crystal & case & theory & remark & result \\
\hline
hydrogen-passivated silicon (001) surface with 2×1 periodicity & reaction SiH4(g) + H* → SiH3* + H2(g) (exchange with a surface group; the molecule's Si atom gives one of its own H atoms to the leaving group, and takes the surface's) at a surface Si atom, 2.36 nm² surface cell & ωB97M-V//r2SCAN+rVV10 & not checked against measurements & energy barrier measured from the adsorbed state 2.57 eV; E$_{TS}$ relative to separated reactants 2.31 eV; reverse activation energy from the adsorbed products 2.45 eV; max(E$_{j}$ − E$_{i}$) over all states i and later states j of the reaction path, including the desorbed state 2.57 eV \\
amorphous SiO$_{2}$ with 1.4 × 10¹⁴ free OH groups/cm² & etch step (*O)2SiF2 + HF(g) → (*O)SiF3 + *OH (HF breaking the Si-O back bond, with a neighbouring group of the surface as the proton's relay; once the site has reacted with 1 HF), Si center, neighbors before reaction F (1.58 Å), F (1.58 Å), O (1.59 Å) and O (1.60 Å), scission of the 1.60 Å bond, 1.45 nm² cell & HSE06-D3(BJ)//r2SCAN+rVV10 with a CCSD(T) cluster correction & r2SCAN+rVV10 missed its lab check on barriers; one patch of a glass that a learned potential made; one site of one small amorphous model; other bonds change too; the surface is metastable, as it has a lower form & activation energy E$_{a}$ with respect to the adsorbed reactant state 1.54 eV; TS energy relative to isolated reactants 1.16 eV; overall E$_{a}$ (max. rise from any state to a later state) 1.54 eV \\